{"formula": "CoRu2", "sg": "Cmcm", "case": "on the lattice of CoNi2", "xc": "HSE03", "calculated bandgap [eV]": 0.0}
{"formula": "rhombohedral HgCd6Se5Te2", "sg": "R3m", "xc": "DFT-HSE06", "calculated bandgap [eV]": 0.5}
{"formula": "monoclinic SrMgSCl2", "sg": "P2/m", "xc": "DFT-HSE06", "calculated bandgap [eV]": 4.2}
{"formula": "hexagonal sodium aluminum oxide NaAlO2", "sg": "P63/mmc", "xc": "DFT-PBEsol", "calculated bandgap [eV]": 1.8}
{"formula": "rhombohedral cadmium hafnium titanium oxide Cd2HfTiO6", "sg": "R3", "case": "-1.5% uniaxial strain parallel to [0001]", "xc": "DSH", "calculated bandgap [eV]": 5.5}
{"formula": "tetragonal ordered Cd0.5Hg0.5Se", "sg": "P4/mmm", "xc": "MN12-L", "calculated bandgap [eV]": 0.0}
{"formula": "trigonal indium aluminum nitride InAl5N6", "sg": "P3m1", "case": "biaxially strained by -3% in the (0001) plane", "xc": "HSE06@PBE", "calculated bandgap [eV]": 2.3}
{"formula": "L21 Ni2CuSn", "case": "+2% uniaxial strain parallel to [110]", "xc": "HSE03", "calculated bandgap [eV]": 0.0}
{"formula": "orthorhombic intermetallic AuIn", "sg": "Pnma", "case": "uniaxially strained by +3.6% along [100], zero transverse strain", "xc": "DFT-PBEsol", "calculated bandgap [eV]": 0.0, "experiment": "unstrained AuIn (phase not stated): band gap 0 eV (a metal, no gap)"}
{"formula": "tetragonal intermetallic Sr2PtPd3Ga4", "sg": "P-4m2", "xc": "AM05", "calculated bandgap [eV]": 0.0}
{"formula": "rhombohedral ScCuOS", "sg": "R-3m", "xc": "LDA+U", "calculated bandgap [eV]": 1.2}
{"formula": "FeIr4In3", "sg": "P4/mmm", "xc": "DFT-HSE06", "calculated bandgap [eV]": 0.0}
{"formula": "monoclinic GaNCl", "sg": "C2/m", "xc": "r2SCAN+rVV10", "remark": "doubtful", "calculated bandgap [eV]": 3.4}
{"formula": "tetragonal USbS", "sg": "I4/mmm", "xc": "HISS", "calculated bandgap [eV]": 0.0}
{"formula": "trigonal intermetallic AuNi2InSn4", "sg": "P-3m1", "case": "biaxially strained by +0.5% in the (11-20) plane", "xc": "DFT-r2SCAN", "calculated bandgap [eV]": 0.0}
{"formula": "rhombohedral indium hydride InH3", "sg": "R-3c", "case": "P = 10 GPa", "xc": "DFT-PBEsol", "calculated bandgap [eV]": 0.0}